FNb2O7Sb (space group Cmmm, #65) was studied in SCAN+rVV10, where its effective mass of electrons equals 0.35 m_0.
AuBi2Cs3Rb2 (space group R-3m, #166) was studied in DFT-r2SCAN, where its effective mass of electrons equals 0.18 m_0.
BGeNaO4 (space group I-4, #82) was studied in LAK, where its effective mass of electrons equals 0.49 m_0.
Y4Cu4O4SeS3 (space group I4mm) was studied in DFT-r2SCAN, where its effective mass of electrons equals 0.35 m_0.
cristobalite-type GeO2 (space group P41212, #92) was studied in DFT-r2SCAN, where its effective mass of electrons equals 0.45 m_0.
C4Mg3N8Zn (space group C2, #5) was studied in DFT-HSE06, where its effective mass of electrons equals 0.74 m_0.
MoSSe3W (space group Pm, #6) was studied in r²SCAN+D3(BJ) (remark: doubtful), where its effective mass of electrons equals 0.65 m_0.
fergusonite LuNbO4 (space group C2/c) was studied in DFT-PBEsol (remark: doubtful), where its effective mass of electrons equals 1.52 m_0.
Within HISS, a sheet of H3CdSI3 (space group P1) (2 layers) is found to have an effective mass of electrons of 0.40 m_0.
Within r²SCAN+D3(BJ), GeSbTe (space group Pnna, #52) is found to have an effective mass of electrons of 0.41 m_0.
ordered Sr0.5Ca0.5I2 (space group P2/m, #10) was studied in HSE06+D3 (remark: doubtful), where its effective mass of electrons equals 0.64 m_0.
GeS3Si (space group P21/c, #14) was studied in DFT (LDA), where its effective mass of electrons equals 0.55 m_0.